compound  system  functional  remark  share of the named motion in the band [%]
clean Si(001)-(2×1) surface  band of the bend of SiH bonded to C and two Si (mixed with the skeletal bend at C bonded to four Si; C-Si stretch of SiH2 bonded to C and Si; the highest in wavenumber of 3 such; one mode per cell) at the reacting site after the step Si2H6(g) → Si2H5* + H* (at the two atoms of one dimer (bare Si and bare C)), 2.4 nm² surface cell  r2SCAN+rVV10  the product may have lower forms  36
α-cristobalite SiO2(101) with 4.9 single silanols per nm²  band of the bend of CH bonded to two C and Hf (mixed with the rock of CH3 bonded to N; the 3rd highest in wavenumber of 6 such; 2 modes per cell) at the reacting site after the step O-H* + HfCp(NMe2)3 → O-Hf(C5H5)(NMe2)2* + HNMe2, 1.6 nm² cell  r2SCAN+rVV10  the product may have lower forms  49
hydroxylated monoclinic HfO2(-111), with 2.3 terminal OH and 2.3 bridging OH per nm²  band of the bend of OH bonded to two Hf (mixed with the bend of CH bonded to two C; the higher in wavenumber of 2 such; one mode per cell) at the reacting site after the step OH* + aniline → NHPh* + H2O, 1.3 nm² cell  r2SCAN+rVV10  the product may have lower forms  64